Simulation summary

We ran PET-MAD-S 1.6 (machine-learned potential) on the (11-20) surface of TiSiC2 [R3m] (6.4 Å film) and found that its surface energy is 2.1 J/m2.
When a (110)-oriented SnGeSe2 surface [Cmc21, No. 36] (8.3 Å film) is calculated with LDA, the surface energy is 0.4 J/m2.
When a (100)-oriented RhNiAs surface [P4/nmm, No. 129] (3.6 Å film) is calculated with LDA (remark: doubtful: it includes the strain energy of another functional's geometry), the surface energy is 2.0 J/m2.
When a (001)-oriented rock-salt RbCl surface [Fm-3m, No. 225] (16.3 Å film) is calculated with vdW-DF-cx (remark: doubtful: it includes the strain energy of another functional's geometry), the surface energy is 0.2 J/m2.
When a (11-20)-oriented K2Sn2CTe surface [P3m1, No. 156] (3.8 Å film) is calculated with LDA (remark: doubtful: it includes the strain energy of another functional's geometry), the surface energy is 0.3 J/m2.
When a (100)-oriented Si5C surface [Imm2, No. 44] (3.5 Å film) is calculated with PET-OMat-S (machine-learned potential), the surface energy is 1.0 J/m2.
We ran PET-OMat-S (machine-learned potential) on the (101) surface of ThCr2Si2-type BaRu2As2 [I4/mmm] (4.0 Å film) and found that its surface energy is 1.2 J/m2.
When the (11-20) surface of rhombohedral Bi [R-3m] (9.1 Å film) is calculated with PBEsol, the surface energy is 0.4 J/m2. In experiments on Bi (phase not stated), the mean surface energy is 0.5 J/m² (513 K).
When a (010)-oriented AlGaAs2 surface [Cm, No. 8] (9.9 Å film) is calculated with PBE (remark: doubtful: it includes the strain energy of another functional's geometry), the surface energy is 0.6 J/m2.
We ran PBE on a (10-10)-oriented delafossite CuInO2 surface (4.8 Å film) and found that its surface energy is 1.3 J/m2.
We ran SevenNet-0 (machine-learned potential) on a (010)-oriented InPb surface [C2/m, No. 12] (13.7 Å film) and found that its surface energy is 0.2 J/m2.
When a (110)-oriented fcc La surface [Fm-3m, No. 225] (10.9 Å film) is calculated with SevenNet-0 (machine-learned potential), the surface energy is 0.4 J/m2.
When a (11-20)-oriented Fe3CoPtNi surface [P3m1, No. 156] (6.0 Å film) is calculated with LDA, the surface energy is 2.6 J/m2.
We ran PBE on a (100)-oriented CoNiAl2 surface [P21, No. 4] (9.1 Å film) (remark: doubtful: it includes the strain energy of another functional's geometry) and found that its surface energy is 1.8 J/m2.
We ran PBEsol on a (11-20)-oriented Pb3S2Se surface [P-3m1, No. 164] (8.4 Å film) and found that its surface energy is 0.4 J/m2.
We ran PET-OMAD-S (machine-learned potential) on a (11-20)-oriented InGaAsSb surface [P3m1, No. 156] (8.7 Å film) and found that its surface energy is 0.3 J/m2.